At the LAK on r²SCAN geometries level, an O atom (bonded to 1 In, 1 Ga and 1 Zn; 3.28 Å from the defect) at an O vacancy holding one H (charge +1; as H on metal; the missing O was bonded to 2 In, 1 Ga and 1 Zn; nearest metals In at 2.1 Å, Zn at 2.2 Å, Ga at 2.2 Å, In at 2.8 Å and Ga at 3.3 Å) in non-crystalline InGaZnO4 formed by cooling at 3 kelvin per picosecond (remark: such values missed their lab check; a learned potential made the glass; includes a lasting rearrangement of the glass) shows a ¹⁷O quadrupole coupling constant (C_Q) of 4.40 MHz.
At the r²SCAN+rVV10 level, the reaction BuSH → C4H9S* + H* (BuSH = butanethiol) on bare Mo(110) (1.12 nm² cell) (remark: this method missed its lab check on barriers) shows a ΔE‡ (from the adsorbed state) of 0.15 eV and a TS energy relative to separated reactants of -1.90 eV.
According to r²SCAN+rVV10, reconstructed, F-bearing fluorinated wurtzite ZnO(10-10) after substitution of F for O (3.0 O sites per nm², 2 F per site) (in-plane supercell area: 1.34 nm2) (remark: a rebuilt layer, which a real surface needn't reach) has a vacuum level shift relative to the unmodified surface, referenced to the electrostatic potential deep in the slab of 0.12 eV.
At the r²SCAN with HSE06 band edges level, a substitutional yttrium impurity at the cadmium site (Y_{Cd}) in zinc-blende cadmium monosulfide (remark: a further charge may be stable; this method missed its lab check) shows a maximum stable charge state of 1 e and a lowest stable charge state q of 0.00 e.
At the r²SCAN-D4//PBE0-D3(BJ) level, the gas-phase reaction cyclo[C(CH(CH3)2)CH2CH2CH(CH3)CH2CH] → cyclo[C(CHCH3)CH2CH2CH(CH3)CH2CH] + CH3 shows a ΔH_rxn at 298 K of 267.7 kJ/mol.
According to harmonic transition-state theory on rev-vdW-DF2, the reaction Al(N(CH3)2)(Me-amd)* → Al(Me-amd)* + N(CH3)2* on Al-terminated RuAl(100) (Me-amd: N,N'-dimethylacetamidinate) (remark: this method missed its lab check on barriers) has a log10 of the forward rate constant in s⁻¹ at 200 °C of 4.5, a log10 of the forward rate constant in s⁻¹ at 300 °C of 6.2, a log10 of the forward rate constant in s⁻¹ at 400 °C of 7.4 and a log10(k_rev/s⁻¹) at 300 °C, per site at unit coverages of 9.2.
According to r²SCAN ΔSCF on r²SCAN+rVV10 geometries, a C atom (in C7H20NSi, which has no bond to the surface; bonded to 2 H, C and N; one of 2 alike) of reacted SiMe3(NEt2) (turned into C7H20NSi (with H from the slab, with no bond to the surface)) on Ru(0001) slab with H adatoms in threefold fcc sites at full monolayer coverage (areal coverage of 0.99 per square nanometer) (remark: its lab check passed, but had no case like this; other products may be lower; the hole is probably overscreened in this small cell) has a C 1s core-level binding energy relative to E_F (calibrated against one experimental peak) of 286.94 eV.
At the HSE06 hybrid DFT level, phosphorus in an interstitial position (P_{i}) in zircon-type hafnium(IV) silicate shows a r_min(P–O), charge state q = +5 of 1.50 Å, a r_min(P–O), charge state q = +3 of 1.54 Å, a r_min(P–O), charge state q = +1 of 1.59 Å, a r_min(P–O), charge state q = -1 of 1.87 Å, a r_min(P–Si), charge state q = -3 of 2.13 Å and a r_min(P–Si), charge state q = -5 of 2.12 Å.
At the ωB97X-D3(BJ) level, gaseous TaCl4(OSiMe3)⁻ (doublet, anion of: tetrachloro(trimethylsiloxo)tantalum) shows a min. Ta-Cl distance (centre to ligand) of 2.361 Å, a maximum Ta–Cl distance (central atom to ligand) of 2.440 Å, a distance between Ta and O of 1.871 Å, a smallest Cl–Ta–Cl bond angle of 88 degrees, a θ_max(Cl–Ta–Cl) of 176 degrees and a θ_min(Cl–Ta–O) of 91 degrees.
At the RPBE + defect scattering theory level, P substituting for Zr in an off-center position in zirconium disilicide (Cmcm) (remark: not checked against measurements) shows a direction-averaged residual resistivity per atomic percent in the dilute limit of 31.6 μΩ cm per at.%.
According to DFT (PBEsol), the band of the symmetric Si-O stretch of OH bonded to Si (mixed with the motion of the slab's own bonds; one mode per cell) at the reacting site after the step O-H* + SiMe3Cl → O-SiMe3* + HCl on OH-terminated amorphous SiO2 (4.1 OH nm⁻²) (slab model with a cell area of 1.5 nm²) (remark: not checked against measurements; one small patch, and a learned potential made the glass; the product may have lower forms; rough, from few k-points) has a sum of the two in-plane components of the infrared intensity per cell of 44 km/mol.
According to one-shot HSE06 on r²SCAN+rVV10 orbitals and geometries, a freestanding (010)-oriented monoclinic ZrO2 (P21/c) thin film with a thickness of 6 cation layers (with 1 NH in place of 1 O per face in a 27 Å² surface unit cell) (remark: not checked against measurements; sensitive to the arrangement of H) has a change in ionization potential relative to the bare film (from the bulk VBM, averaged over both surfaces) of -1.08 eV.
According to CCSD(T)//PBE0-D3(BJ), the gas-phase reaction TiCl3(hfac) → TiCl3 + hfac (hfac: hexafluoroacetylacetonato) (remark: not checked against measurements) has a DH_298 (bond dissociation enthalpy) of 374.5 kJ/mol.
According to rev-vdW-DF2//r²SCAN+rVV10, the reaction SiMe(NMe2)3 → C7H20N3Si* + H* (by C-H scission; SiMe(NMe2)3 = tris(dimethylamino)(methyl)silane) on bare W(110) slab (1.13 nm² periodic slab model) (remark: r2SCAN+rVV10 missed its lab check on barriers; a lower path may exist) has a ΔE‡ (from the adsorbed state) of 0.44 eV and a TS energy relative to separated reactants of -1.16 eV.
According to a mean-field microkinetic model on rev-vdW-DF2 (worse than guessing on published processes), thermal ALD of IrSi on Si-terminated IrSi(011) (axes b < a < c) from IrCp(CO)2, then SiHCl3, then H2 (doses: 10 Pa for 2 s then 100 Pa for 10 s then 100 Pa for 10 s, with 5 s purges) (remark: this model missed its lab check; growth from the precursor alone may be false; the precursor already loosens a ligand as it lands; the model has no sink for the precursor's carbon, so any that stays limits growth; some by-products' volatility is assumed; rests on which adsorbates are assumed to crowd each other; the precursor may go on decomposing, so the real window may end far lower; the film may be impure) has an ALD window lower temperature limit, 50–400 °C scan of 275 °C.
At the PBEsol on r²SCAN+rVV10 geometries level, the 8-formula-unit SrTiO3 perovskite supercell with 2 La substituted for Sr and 2 Sc for Ti (single SQS, fully relaxed, space group Cc, pseudocubic a ≤ b ≤ c) (remark: this method missed its lab check) shows a clamped-ion permittivity ε_∞,a of 5.68, a b-axis optical permittivity of 5.68 and a high-frequency dielectric constant along c of 5.68.